Computed values

Calculations on Ti5PtBa6O18 (P3m1) with an optimally tuned hybrid with spin-orbit coupling yield a theoretical band gap of 3.67 eV.